At the PBE level, Al5GaIn2N8 (P3m1) shows a lattice parameter along the a axis of 3.242 Å and a unit-cell edge length c of 21.21 Å.